Relaxed structures from a DFT study of the aqueous cleavage of the Hf-O bond of Hf(OH)3-OHf(OH)3 (a cluster model of HfO2) by acid hydrolysis with H3O⁺; 6 further explicit waters, hydrolysis

They can include metastable forms and fragments. Learned potentials proposed many of the starting structures.

The products' complex (21 H, 2 Hf and 14 O atoms, charge +1, singlet), relaxed in B3LYP-D4 in a continuum of water:
37
pbc="F F F"
O -1.443 1.769 -0.822
Hf -0.242 2.7 0.859
O 1.384 2.376 -0.367
O -0.843 1.016 1.869
O 0.708 3.538 2.344
Hf 0.563 -1.605 -1.488
O 2.374 -2.397 -1.139
O 0.432 -2.061 -3.411
O -1.373 -0.787 -1.285
O -2.721 -0.852 1.075
O 0.721 -0.825 0.605
O -1.755 -3.325 1.48
O -1.555 4.184 0.521
O 1.361 0.385 -2.018
O -0.364 -3.459 -0.708
O 2.945 0.581 1.078
H -1.406 0.772 -1.022
H 1.88 3.127 -0.726
H -0.608 0.96 2.807
H 2.882 -2.655 -0.36
H -0.134 -1.836 -4.16
H -1.98 -0.977 -2.016
H 0.206 -4.243 -0.658
H -2.165 -0.166 1.512
H -2.331 -0.867 0.165
H -2.377 2.026 -0.868
H 1.606 -0.42 0.831
H -1.175 -3.347 2.256
H -2.13 -2.399 1.453
H 1.112 3.962 3.105
H -1.537 4.984 1.065
H 1.357 1.184 -1.386
H 1.202 0.718 -2.915
H -0.902 -3.425 0.157
H 0.053 -0.241 1.051
H 3.706 0.283 0.557
H 2.547 1.319 0.558

The products' complex (21 H, 2 Hf and 14 O atoms, charge +1, singlet), relaxed in B3LYP-D4 in a continuum of water:
37
pbc="F F F"
O -1.549 1.115 -0.671
Hf -0.375 2.058 1.042
O 1.45 1.587 0.159
O -0.713 0.084 1.735
O 0.399 2.822 2.722
Hf 0.419 -2.16 -1.605
O 2.714 -2.345 -1.413
O 0.486 -2.27 -3.593
O -1.463 -1.419 -1.32
O -3.406 -0.155 1.803
O 1.147 -0.037 -1.867
O -2.496 2.376 1.912
O -0.728 3.766 0.033
O 0.729 -1.698 0.559
O 0.165 -4.104 -1.264
O 3.18 -0.508 0.575
H -1.574 1.603 -1.507
H 1.979 2.335 -0.16
H -0.498 -0.044 2.672
H 3.053 -3.221 -1.164
H 0.746 -1.682 -4.312
H -2.135 -1.913 -0.829
H 3.853 -0.385 1.26
H -2.422 -0.257 1.711
H -3.767 -0.391 0.934
H -1.522 0.131 -0.906
H 1.24 0.621 -1.105
H -3.028 3.08 1.51
H -3.04 1.543 1.882
H 0.007 3.402 3.387
H -1.379 4.022 -0.633
H 1.639 -1.413 0.805
H 0.113 -1.016 1.001
H 0.159 -4.619 -0.447
H 0.848 0.456 -2.646
H 3.097 -1.703 -0.765
H 2.673 0.34 0.507

The reactants' complex (21 H, 2 Hf and 14 O atoms, charge +1, singlet), relaxed in B3LYP-D4 in a continuum of water:
37
pbc="F F F"
O 0.84 -1.596 -1.476
Hf 0.346 0.567 -1.885
O 0.5 0.364 -3.836
O 2.285 0.899 -1.307
O -0.341 0.533 0.163
Hf 0.484 -0.198 2.006
O 1.422 -1.775 1.093
O 2.282 1.029 1.295
O -1.31 -1.141 2.244
O -1.12 -3.437 -1.674
O 1.214 -0.321 3.83
O -1.767 -0.252 -2.089
O -0.237 2.525 -1.791
O -0.313 3.691 0.651
O -0.253 1.874 2.575
O -2.577 -1.772 -0.036
H 3.144 0.781 1.662
H 0.26 0.171 -4.747
H 3.001 0.331 -1.625
H 2.374 -1.906 1.205
H 2.373 1.002 0.285
H -1.538 -1.646 3.037
H 0.094 2.278 3.385
H -1.713 -2.997 -1.021
H -0.86 -4.275 -1.263
H 0.14 -2.287 -1.632
H 1.472 -0.025 4.709
H -1.987 -0.737 -2.899
H -2.128 -0.783 -1.323
H -1.187 0.992 0.269
H -0.265 3.1 -2.567
H -3.523 -1.879 0.142
H -2.147 -1.552 0.84
H -0.259 2.586 1.861
H 1.118 -1.723 -0.517
H 0.444 4.295 0.696
H -0.27 3.286 -0.259

The reactants' complex (21 H, 2 Hf and 14 O atoms, charge +1, singlet), relaxed in B3LYP-D4 in a continuum of water:
37
pbc="F F F"
O 1.118 -1.231 -1.683
Hf 0.214 0.832 -1.79
O 0.355 0.934 -3.75
O 2.076 1.438 -1.176
O -0.402 0.4 0.232
Hf 0.619 -0.383 1.959
O 1.821 -1.591 0.829
O 2.201 1.175 1.411
O -0.982 -1.652 2.053
O -2.18 -2.221 -0.272
O 1.345 -0.656 3.768
O -1.711 -0.331 -2.104
O -0.711 2.623 -1.433
O -0.477 -3.361 -2.109
O -0.396 1.463 2.788
O -0.661 3.482 1.123
H 2.101 2.047 1.825
H 0.148 0.844 -4.684
H 2.877 1.082 -1.587
H 2.783 -1.575 0.932
H 2.218 1.332 0.407
H -1.088 -2.289 2.774
H -0.524 2.251 2.17
H -1.77 -2.033 0.623
H -3.086 -2.52 -0.103
H 0.552 -2.017 -1.917
H 1.503 -0.529 4.708
H -1.952 -1.015 -1.416
H -1.858 -0.737 -2.972
H -1.32 0.652 0.407
H -0.818 3.293 -2.122
H -1.45 4.024 1.272
H -0.711 3.192 0.168
H -0.092 1.808 3.641
H 1.453 -1.417 -0.752
H -1.129 -3.129 -1.406
H -0.063 -4.187 -1.814
